DFT results

| Compound | Space group | Functional | Elastic constant C44 [GPa] | Poisson's ratio (Hill average) | Longitudinal speed of sound in a polycrystal [km/s] | Transverse speed of sound in a polycrystal [km/s] | Elastic Debye temperature [K] |
|---|---|---|---|---|---|---|---|
| Co3Pt2Pd3 | P4mm | EAM (force field) | 92.78 | 0.371 | 4.767 | 2.155 | 305.1 |